Calculated properties

- an isolated pair of neutral Na and Sb atoms, lowest electronic state found, head-on collision, by centre-of-mass energy: scalar-relativistic PBE0 (remark: not checked against measurements) classical turning point at 1000 eV 0.513 Å, classical turning point at 3000 eV 0.3433 Å
- amorphous In-Zn oxide (In:Zn = 1:2), O atom (neighbours Zn at 1.94 Å (which has 4 O), Zn at 1.97 Å (3 O), Zn at 2.07 Å (4 O), Zn at 2.17 Å (5 O); 2.73 Å from the defect) at an O vacancy (charge +2; the missing O was bonded to 1 In and 3 Zn; nearest metals Zn at 2.0 Å, Zn at 2.2 Å, In at 2.4 Å, Zn at 2.7 Å and Zn at 3.3 Å): DFT-r2SCAN (remark: not checked against measurements; a learned potential made the glass; includes a lasting rearrangement of the glass; without the cell's charged background, about 0.2 eV higher per unit of positive charge; with the core hole its sign may differ) O 1s BE shift (initial state only) vs. mean O BE of the defect-free film 0.28 eV, initial-state ΔBE(O 1s) vs. the same atom without the defect 0.44 eV
- five-coordinate site of α-AlF₃(011̄2), reaction Al(CO)2* + 3 F* → Al vacancy + AlF3(CO)2(g) at a top Al atom (originally bonded to 5 F), in-plane supercell area: 1.92 nm2: r2SCAN+rVV10 (remark: not checked against measurements; a state may be metastable) desorption energy (E_des) of the etch product 3.85 eV
- Ni_i in amorphous Al₂O₃, +1 charge state, average over supercells: DD-PBE0 on r2SCAN geometries (remark: not checked against measurements; a learned potential made the glass; a lower path may be missing) migration energy barrier to a distance of 10 Å, referenced to the lowest site 2.28 eV
- aqueous reaction Si(OH)2(NH2)(N(SiH3)2) + H3PO4 → Si(OH)2(NH2)(OP(O)(OH)2) + SiH3(NHSiH3), undissociated solutes at 1 mol L⁻¹ in pure water, no explicit solvent molecules: LC-ωPBE-D3(BJ)/SMD//B3LYP-D4 (remark: checked against only a few measurements) ΔG_rxn at 25 °C -45.0 kJ/mol
- zinc-blende ZnSe, Li in an interstitial position (Liᵢ): DFT-HSE06 (remark: a lower state may be missing; this method missed its lab check) highest thermodynamically stable charge state 1 e, minimum stable charge state 0.00 e
- transfer of the CH₃C(CH₂)(CH₃)N ligand from adsorbed Mo(CH₃C(CH₂)(CH₃)N) to the Mo(111) surface, giving Mo* and CH₃C(CH₂)(CH₃)N*: RPBE//rev-vdW-DF2 (remark: this method puts whole depositions too far uphill) surface reaction energy ΔE, each adsorbate in its own cell 0.41 eV
- aqueous cleavage of the Si-N bond of Si(OH)3-NHSiH3 (a cluster model of silicon nitride) by H2O2 (keeping its O-O bond), 3 additional explicit water molecules, 1 M etchant, associative mechanism: r2SCAN-D4/SMD//B3LYP-D4 (remark: this method missed its lab check; the change with temperature is unreliable; ωB97M-V's Si-N barriers are far below those from measured etch rates) log10 of the reaction rate per bond in 1/s from the Eyring equation at 80 °C with 1 M etchant 0.2